At the ωB97X-D3(BJ) level, the transition state for the gas-phase protolysis reaction Ti(OH)3I + H2O → Ti(OH)4 + HI (on the singlet potential energy surface) shows a r_Ti–I (breaking bond) of 3.68 angstrom, a Mayer bond order for the Ti-I bond being cleaved of 0.12, a r_H–O (breaking bond) of 1.38 angstrom, a Mayer bond order for the H-O bond being cleaved of 0.25, a bond-forming Ti···O distance of 1.91 angstrom and a Mayer bond order of the forming Ti-O bond of 0.73.